Simulation summary

crystal & symmetry & case & method & remark & result \\
\hline
SrLa$_2$InN & P2/m, No. 10 & $\mathrm{Fe_{In}}$, site fraction 1/6 & r²SCAN & - & density of states within about 0.4 eV of the Fermi level 0.399 states/eV per atom \\
V2TaNbO8 & Cmm2 & - & TPSS & - & density of states within about 0.4 eV of the Fermi level 0.280 states/eV per atom; spin polarisation near the Fermi level 98.43 %; largest spin moment on one atom 1.766 μB \\
Sc2InN & Cmcm & neutral N vacancy, 32-atom cell & MS-PBEl & - & density of states within about 0.4 eV of the Fermi level 0.585 states/eV per atom \\
AuCuAg$_2$ & P4/mmm, No. 123 & - & r²SCAN & - & density of states within about 0.4 eV of the Fermi level 0.264 states/eV per atom \\
FrPtF6 & R-3m & Ag substituting for Pt, 1 in 4 & r²SCAN & - & density of states within about 0.4 eV of the Fermi level 0.750 states/eV per atom \\
Ta$_2$CrSe$_4$Te$_2$ & P3m1, No. 156 & - & r2SCAN+rVV10 & not the ground state; doubtful & density of states within about 0.4 eV of the Fermi level 0.596 states/eV per atom \\
Ca$_2$GaBi$_4$ & I4/mmm, No. 139 & neutral $\mathrm{Ca_{Bi}}$, 28 atoms/cell & v2-sregTM & - & density of states within about 0.4 eV of the Fermi level 0.399 states/eV per atom \\
MnAgAl$_2$ & P4/mmm, No. 123 & neutral $\mathrm{Mn_{Ag}}$, 32 atoms/cell & vdW-DF2 & - & density of states within about 0.4 eV of the Fermi level 0.490 states/eV per atom; spin polarisation near the Fermi level -24.02 %; net spin moment of the cell 18.11 μB; largest spin moment on one atom 2.192 μB \\
NbVW2 & F-43m & - & HSE06 & - & density of states within about 0.4 eV of the Fermi level 0.737 states/eV per atom \\
Zr$_3$Ge & P1, No. 1 & neutral $\mathrm{Zr_{Ge}}$, 32 atoms/cell & r²SCAN & - & density of states within about 0.4 eV of the Fermi level 0.920 states/eV per atom \\
LaAuGe & P$\bar{6}$m2, No. 187 & $\mathrm{As_{Ge}}$, site fraction 1/12 & r2SCAN+SOC & - & density of states within about 0.4 eV of the Fermi level 0.523 states/eV per atom \\
A15 V$_3$Pd & Pm$\bar{3}$n, No. 223 & $\mathrm{Mn_{Pd}}$, site fraction 1/8 & HSE06 & - & density of states within about 0.4 eV of the Fermi level 0.762 states/eV per atom \\